Relaxed structures from a DFT study of these cases:
- off-center O on Si's site in MoSi2 (I4/mmm)
- interstitial O in MoSi2 (I4/mmm)
- off-center O on Mo's site in MoSi2 (I4/mmm)

They can include metastable forms and reference structures, such as a clean host or a free molecule. Learned potentials proposed many of the starting structures, and made any amorphous part.

A periodic cell (Mo75OSi150), relaxed in r2SCAN:
226
Lattice="-16.0086 0 0 0 16.0086 0 -8.0043 8.0043 -11.7282" pbc="T T T"
Mo -14.419 8.029 -11.72
Mo -14.419 14.383 -11.72
Mo -20.809 17.608 -11.725
Mo -17.607 17.607 -11.727
Mo -14.409 17.6 -11.725
Mo -11.211 17.606 -11.725
Mo -8.006 17.608 -11.724
Mo -20.809 20.812 -11.725
Mo -17.607 20.814 -11.727
Mo -14.409 20.821 -11.725
Mo -11.211 20.815 -11.725
Mo -8.006 20.812 -11.724
Si -12.744 9.572 -10.487
Si -12.744 12.84 -10.487
Si -22.411 9.606 -10.44
Si -19.216 9.605 -10.441
Si -16.082 9.601 -10.406
Si -9.596 9.607 -10.443
Si -22.411 12.806 -10.44
Si -19.216 12.807 -10.441
Si -16.082 12.811 -10.406
Si -9.596 12.805 -10.443
Si -22.412 16.007 -10.439
Si -19.212 16.008 -10.441
Si -16.009 15.996 -10.44
Si -12.813 15.995 -10.438
Si -9.606 16.008 -10.442
Si -22.411 19.21 -10.438
Si -19.206 19.21 -10.44
Si -16.006 19.21 -10.44
Si -12.812 19.21 -10.439
Si -9.61 19.21 -10.439
Si -22.412 22.413 -10.439
Si -19.212 22.412 -10.441
Si -16.009 22.424 -10.44
Si -12.813 22.426 -10.438
Si -9.606 22.413 -10.442
O -15.036 11.206 -10.12
Si -20.814 8.005 -9.106
Si -17.627 7.997 -9.092
Si -14.43 8.047 -9.109
Si -11.198 8 -9.11
Si -8.003 8.005 -9.108
Si -20.817 11.206 -9.102
Si -17.629 11.206 -9.076
Si -11.201 11.206 -9.116
Si -8.003 11.206 -9.106
Si -20.814 14.407 -9.106
Si -17.627 14.415 -9.092
Si -14.43 14.365 -9.109
Si -11.198 14.412 -9.11
Si -8.003 14.407 -9.108
Si -20.81 17.609 -9.11
Si -17.606 17.607 -9.109
Si -14.41 17.602 -9.106
Si -11.21 17.607 -9.109
Si -8.006 17.61 -9.109
Si -20.81 20.812 -9.11
Si -17.606 20.813 -9.109
Si -14.41 20.819 -9.106
Si -11.21 20.813 -9.109
Si -8.006 20.811 -9.109
Si -14.348 11.206 -8.653
Mo -19.212 6.404 -7.821
Mo -16.01 6.408 -7.818
Mo -12.808 6.413 -7.818
Mo -9.606 6.405 -7.822
Mo -6.405 6.405 -7.824
Mo -19.221 9.604 -7.809
Mo -12.793 9.598 -7.806
Mo -9.606 9.604 -7.816
Mo -6.407 9.606 -7.817
Mo -19.221 12.808 -7.809
Mo -12.793 12.814 -7.806
Mo -9.606 12.808 -7.816
Mo -6.407 12.806 -7.817
Mo -19.212 16.008 -7.821
Mo -16.01 16.004 -7.818
Mo -12.808 15.999 -7.818
Mo -9.606 16.007 -7.822
Mo -6.405 16.007 -7.824
Mo -19.205 19.21 -7.827
Mo -16.006 19.21 -7.821
Mo -12.81 19.21 -7.822
Mo -9.609 19.21 -7.825
Mo -6.403 19.21 -7.829
Mo -16.053 9.573 -7.734
Mo -16.053 12.839 -7.734
Si -17.606 4.803 -6.536
Si -14.407 4.804 -6.533
Si -11.21 4.804 -6.537
Si -8.005 4.803 -6.539
Si -4.8 4.802 -6.542
Si -17.624 7.994 -6.509
Si -14.41 7.991 -6.513
Si -11.192 7.991 -6.522
Si -8.005 8.005 -6.532
Si -4.808 8.003 -6.53
Si -17.635 11.206 -6.495
Si -11.189 11.206 -6.519
Si -8.004 11.206 -6.529
Si -4.81 11.206 -6.524
Si -17.624 14.418 -6.509
Si -14.41 14.421 -6.513
Si -11.192 14.421 -6.522
Si -8.005 14.407 -6.532
Si -4.808 14.409 -6.53
Si -17.606 17.609 -6.536
Si -14.407 17.608 -6.533
Si -11.21 17.608 -6.537
Si -8.005 17.609 -6.539
Si -4.8 17.61 -6.542
Si -14.458 11.206 -6.358
Si -19.211 6.402 -5.204
Si -16.008 6.402 -5.193
Si -12.807 6.403 -5.195
Si -9.604 6.402 -5.202
Si -6.404 6.404 -5.208
Si -19.22 9.604 -5.185
Si -16.031 9.587 -5.16
Si -12.795 9.594 -5.177
Si -9.602 9.604 -5.192
Si -6.406 9.604 -5.195
Si -19.22 12.808 -5.185
Si -16.031 12.825 -5.16
Si -12.795 12.818 -5.177
Si -9.602 12.808 -5.192
Si -6.406 12.808 -5.195
Si -19.211 16.01 -5.204
Si -16.008 16.01 -5.193
Si -12.807 16.009 -5.195
Si -9.604 16.01 -5.202
Si -6.404 16.008 -5.208
Si -19.205 19.21 -5.212
Si -16.005 19.21 -5.203
Si -12.807 19.21 -5.202
Si -9.606 19.21 -5.21
Si -6.398 19.21 -5.219
Mo -17.601 4.804 -3.916
Mo -14.405 4.803 -3.911
Mo -11.208 4.803 -3.916
Mo -8.011 4.806 -3.932
Mo -4.784 4.819 -3.948
Mo -17.614 8 -3.9
Mo -14.405 8.002 -3.896
Mo -11.204 8.003 -3.906
Mo -8.004 8.002 -3.909
Mo -4.806 8.004 -3.909
Mo -17.621 11.206 -3.885
Mo -14.405 11.206 -3.875
Mo -11.205 11.206 -3.902
Mo -8.005 11.206 -3.906
Mo -4.809 11.206 -3.903
Mo -17.614 14.412 -3.9
Mo -14.405 14.41 -3.896
Mo -11.204 14.409 -3.906
Mo -8.004 14.41 -3.909
Mo -4.806 14.408 -3.909
Mo -17.601 17.608 -3.916
Mo -14.405 17.609 -3.911
Mo -11.208 17.609 -3.916
Mo -8.011 17.606 -3.932
Mo -4.784 17.593 -3.948
Si -6.396 3.202 -2.7
Si -16.003 3.202 -2.626
Si -12.803 3.202 -2.625
Si -9.606 3.202 -2.638
Si -3.187 3.202 -2.646
Si -16.007 6.401 -2.619
Si -12.805 6.401 -2.62
Si -9.601 6.396 -2.627
Si -6.401 6.399 -2.633
Si -3.197 6.403 -2.63
Si -16.013 9.603 -2.605
Si -12.803 9.602 -2.608
Si -9.601 9.602 -2.617
Si -6.406 9.602 -2.618
Si -3.21 9.602 -2.613
Si -16.013 12.809 -2.605
Si -12.803 12.81 -2.608
Si -9.601 12.81 -2.617
Si -6.406 12.81 -2.618
Si -3.21 12.81 -2.613
Si -16.007 16.011 -2.619
Si -12.805 16.011 -2.62
Si -9.601 16.016 -2.627
Si -6.401 16.013 -2.633
Si -3.197 16.009 -2.63
Si -4.785 1.609 -1.352
Si -4.785 4.795 -1.352
Si -14.405 1.601 -1.289
Si -11.211 1.595 -1.296
Si -7.994 1.604 -1.301
Si -1.592 1.601 -1.297
Si -14.405 4.802 -1.289
Si -11.211 4.808 -1.296
Si -7.994 4.799 -1.301
Si -1.592 4.802 -1.297
Si -14.406 8.002 -1.283
Si -11.203 8.002 -1.284
Si -8.005 7.994 -1.287
Si -4.804 7.996 -1.288
Si -1.597 8.007 -1.286
Si -14.407 11.206 -1.272
Si -11.201 11.206 -1.282
Si -8.004 11.206 -1.284
Si -4.807 11.206 -1.283
Si -1.608 11.206 -1.279
Si -14.406 14.41 -1.283
Si -11.203 14.41 -1.284
Si -8.005 14.418 -1.287
Si -4.804 14.416 -1.288
Si -1.597 14.405 -1.286
Mo -6.3 3.202 -0.25
Mo -12.809 0.002 0.001
Mo 0.001 0.001 0
Mo -15.998 3.202 0
Mo -12.802 3.202 -0.001
Mo -9.614 3.202 -0.025
Mo -3.164 3.202 -0.007
Mo -12.809 6.402 0.001
Mo -9.615 6.403 -0.008
Mo -3.195 6.406 -0.011
Mo 0.001 6.402 0
Mo -9.615 16.009 -0.008
Mo -3.195 16.006 -0.011
